formula & space group & case & functional & remark & result \\
\hline
silver indium telluride(001) slab & I-42d & half a plane of Te termination above AgIn & r2SCAN+rVV10 & - & surface energy 0.60 J/m2 \\
orthorhombic disilicon dinitride oxide & - & Ag interstitial migration, q=0, unpaired electrons: 1 & CCSD(T) embedded in RPA+ & The program warned of lost_moment; The program warned of embedding_orbital_count_uncertain and lost_moment; this method missed its lab check & migration energy along the [0 0 1] direction 0.51 eV \\